First-principles data

gas-phase reaction e + MoO2FCl → MoO2Cl + F⁺ + 2e by PBE0-D3(BJ)//ωB97X-D3(BJ) (remark: not checked against measurements) → thermodynamic energy threshold E_thr at 0 K 22.90 eV
F atom elimination from BOF upon gas-phase electron capture to leave the BO⁻ anion by CCSD(T)//ωB97X-D3(BJ) (remark: not checked against measurements) → thermodynamic energy threshold E_thr at 0 K 4.31 eV
gas-phase dissociative ionization e⁻ + InMe2(OCH2CF3) → InMe(OCH2CF3)⁺ + CH3 + 2 e⁻ by ωB97M-V//ωB97X-D3(BJ) (remark: not checked against measurements) → thermodynamic energy threshold E_thr at 0 K 9.29 eV
gas-phase dissociative ionization e⁻ + ZnCl2(py) → ZnCl(py) + Cl⁺ + 2 e⁻, py: pyridine by r2SCAN-D4//ωB97X-D3(BJ) (remark: not checked against measurements) → thermodynamic energy threshold E_thr at 0 K 17.74 eV
gas-phase reaction e + SO2Br2 → SOBr2 + O⁺ + 2e by r2SCAN-D4//ωB97X-D3(BJ) (remark: not checked against measurements) → thermodynamic energy threshold E_thr at 0 K 17.72 eV
the gas-phase dissociative electron attachment e⁻ + HNO3 → NO2 + OH⁻, parent molecule: nitric acid by PBE0-D3(BJ)//ωB97X-D3(BJ) (remark: not checked against measurements) → thermodynamic energy threshold E_thr at 0 K 0.50 eV
gas-phase dissociative electron attachment e⁻ + Nb(NtBu)(OH)3 → Nb(OH)3⁻ + NtBu by PBE0-D3(BJ)//ωB97X-D3(BJ) (remark: not checked against measurements) → thermodynamic energy threshold E_thr at 0 K 5.24 eV
gas-phase reaction e + Fe(CO)3(N2) → CO⁺ + Fe(CO)2(N2) + 2e by PBE0-D3(BJ)//ωB97X-D3(BJ) (remark: not checked against measurements; the double hybrid and the other functionals disagree; a ground state's spin is unsure) → thermodynamic energy threshold E_thr at 0 K 15.39 eV